First-principles data

Q: What does HSE06 give for Bi16FeSn15O56 [P-1]?
A: The computed band gap is 1.60 eV.

Q: What does r2SCAN give for the (10-1) facet of lutetium bismuth manganese oxide (Lu7Bi8MnO32) [C2]?
A: The E_surf is 0.99 J m⁻².

Task: estimate the DD-r2SCANH with spin-orbit coupling result for Hg3SeS2 [C2].
Answer: computed band gap 2.30 eV

Q: What does r2SCAN give for Rb2SnSb2Se6 [P-3]?
A: The mass density is 4.62 g/cm³, the E_compound − E_competing phases is 3 meV per atom and the cohesive energy per atom is 2.99 eV per atom.

Task: estimate the r2SCAN+D4 result for BiSb24As7S48 [Cm].
Answer: mass density 4.40 g/cm³ and E_compound − E_competing phases 14 meV per atom

Q: What does r2SCAN give for Ta2MoBe2 intermetallic [P4/mbm]?
A: The magnetization M is 0.00 μ_B/atom.

Q: What does an estimate of Ce³⁺'s light (r2SCAN+U ΔSCF and a learned potential's force constants) give for sodium gadolinium oxide (NaGdO2) [I41/amd]?
A: The estimated Ce³⁺ Stokes shift is 0.39 eV and the est. emission FWHM per band (Ce³⁺ doublet, 300 K) is 265 meV.

Task: estimate the r2SCAN+rVV10 result for a neutral tellurium vacancy defect (Vac_{Te}) in zinc beryllium telluride (ZnBe3Te4) [I-42m] (Te-rich growth conditions).
Answer: formation energy 3.93 eV